Computed values

[CAM-B3LYP] ordered YAgTe0.5S0.5Se [Cm, no. 8] (remark: doubtful: it includes the strain energy of another functional's geometry): ΔH_mix relative to YAgSSe (Cmm2) and YAgTeSe (Cmm2) = 6.396 meV/atom